According to r2SCAN, S_{i} in HfNb5C6 [No. 12] has a change of the cell's net moment with one S atom added of 0.00 μB. At the r2SCAN level, S_{i} in Ti4TaN4 [No. 87] shows a change of the cell's net moment with one S atom added of 0.00 μB.